At the r2SCAN meta-GGA level, trigonal LaCuZnP<sub>2</sub> (space group #156) shows a maximum polar LO phonon wavenumber of 339 cm^-1.

According to r2SCAN meta-GGA, MoCo2B4 (space group Immm) has a Drude plasma energy of 4.0 eV, an RMS Fermi speed of 0.44 ×10⁶ m/s, an Allen–Dynes logarithmically averaged phonon energy of 35 meV, an Allen–Dynes root-mean-square phonon frequency ω<sub>2</sub> of 48 meV, a product λ⟨ω²⟩ of electron-phonon coupling strength and mean-square phonon energy of 410 meV² and a median phonon energy weighted by α²F(ω)/ω of 29 meV.

At the r2SCAN meta-GGA level, monoclinic aluminum tantalate (space group #12) shows a c<sub>V</sub>(298 K) of 0.384 kJ/(kg K).

According to r²SCAN and HSE06, monoclinic Ca<sub>2</sub>Ru<sub>3</sub>O<sub>8</sub> (space group #12) has a strongest IR peak position of 532 cm^-1, an integrated molar absorption coefficient of the strongest IR band of 2045 km/mol, a total IR intensity of 12833 km/mol and a maximum polar LO phonon wavenumber of 708 cm^-1.